Simulation summary

| Crystal | Space group | Case | Functional | Remark | Result |
|---|---|---|---|---|---|
| all-amorphous HfO₂-on-SiO₂ stack | - | Hf atom (bonded to 6 O at 1.95 to 2.59 Å; 4.6 Å from the defect's centre; 1.7 Å into the amorphous HfO2 from the interface) at interstitial H (charge +1; 1.7 Å into the amorphous SiO2 from the interface) in a stack | PBEsol ΔSCF on HSE06 geometries | atoms' shifts narrowly missed their lab check; one small model of the interface; the frozen core made Hf's shifts 21% too large in test molecules | Hf 4f chemical shift from the average binding energy in the bulk-like region of the amorphous HfO₂ in the absence of the defect 0.46 eV; initial-state (IS) core-level shift ΔEIS of Hf 4f, with the mean binding energy inside the defect-free amorphous HfO₂ taken as zero 0.34 eV; final-state shift ΔEFS(Hf 4f) vs. the mean line inside a-HfO₂ without the defect 0.12 eV |
| monoclinic HfO2 | P21/c | N on O's site next to S on O's site, charge +1, on the O site with 3 Hf at 2.04 to 2.14 Å, atom: Hf with 5 O at 2.06 to 2.22 Å, 1 N at 2.22 Å and 1 S at 2.42 Å, 2.2 Å from the defect | HSE06 ΔSCF on r2SCAN geometries | such values missed their lab check, which had only other elements; the frozen core may make Hf's shifts 10 to 20% too large | Hf 4f binding energy shift with respect to the pristine bulk -0.17 eV |